AgPS [Pnma] was studied in an optimally tuned hybrid (PBE-based), where its tuned short-range Hartree–Fock exchange fraction equals 25.7 % and its ⟨r²⟩ − ⟨r⟩² of the Wannier function used for tuning equals 2.28 Å².
SnTlSe3 [P-1, No. 2] was studied in phonons at Γ and the response to a field (r2SCAN+rVV10), where its DC dielectric constant specified in the AMSET settings equals 21.0 and its effective POP energy equals 12 meV.
Within r2SCAN+rVV10, La2CaTe4 [I-42d, No. 122] is found to have a volume per atom of 32.0 A^3/atom.
BaTeS3 [Pnma] (temperature: 300) was studied in PBEsol, where its κL along the c axis at room temperature from the phonon BTE with PBEsol equals 0.55 W/(m·K).
Within r2SCAN+rVV10, the orthorhombic potassium thioantimonate (130) surface is found to have a surface formation energy of 0.35 J m⁻².
TcSc5 [C2/m, No. 12] was studied in r2SCAN, where its crystal density equals 3.95 g/cm3, its E_hull (compound itself excluded from the hull) equals 24 meV atom⁻¹ and its N(EF) equals 0.56 per eV per atom.
GaCuGeS4 [I-4, No. 82] was studied in r2SCAN, where its volume per atom equals 20.1 A^3/atom.
Nb15K4O24 [C2/m, No. 12] was studied in r2SCAN, from the optical spectrum, where its ħω_p (Drude) equals 1.80 eV.
CdInPS [R3m] (temperature: 300) was studied in PBEsol, where its phonon thermal conductivity κph in the best heat-conducting direction at room temperature (Boltzmann transport, PBEsol functional) equals 18.25 W/(m·K), its PBEsol-BTE mean phonon thermal conductivity at room temperature neglecting phonon-isotope scattering equals 18.44 W/(m·K), its τ_4ph⁻¹/τ_tot⁻¹ of heat-carrying modes (300 K, BTE, PBEsol) equals 27.2 %, its phonon mean free path at 50% cumulative lattice thermal conductivity at room temperature (BTE, PBEsol) equals 235.1 nm, its lattice thermal conductivity along the a axis at room temperature from the Boltzmann transport equation with the PBEsol functional equals 18.25 W/(m·K) and its lattice thermal conductivity along the b axis at room temperature from the Boltzmann transport equation with PBEsol equals 18.25 W/(m·K).
Within HSE06, on the structure from r2SCAN+U, of the electrons alone, at long wavelengths, Zr2Fe2Ca3SiO12 [I4_1/acd, No. 142] is found to have an optical birefringence of 0.009 and a refr. index of 1.937.
ordered CdTe0.5S0.5 [R3m, No. 160] was studied in derived from AMSET without the carriers' screening of phonons (r2SCAN's bands fitted to HSE06's, with spin-orbit coupling), and from the phonons' Boltzmann equation (r2SCAN+rVV10), where its ZT_max (n-type, T = 900 K, κph scaled from 300 K) equals 0.408.
Within r2SCANh, Tl2Te3O7 [P-1, No. 2] is found to have a net spin moment of 0.00 μB/atom.
Within r2SCAN, the Sn2AgTh (110) surface [P4/mmm, No. 123] is found to have a surface formation energy of 0.88 J m⁻².
Mg2Ta2O7 [C2/m] was studied in r2SCAN, where its net spin moment equals 0.00 μB/atom.
Within r2SCAN+rVV10, the (021) surface of In5Te3 [Cmcm] is found to have a surface formation energy of 0.37 J m⁻².
Co [Im-3m] (double counting: fixed, bands: r2scan, kelvin: 600) was studied in r2SCAN+DMFT at 600 K with a fixed double counting, paramagnetic, with an assumed rate for phonons, where its ρ_DMFT(600 K) equals 38 uOhm cm.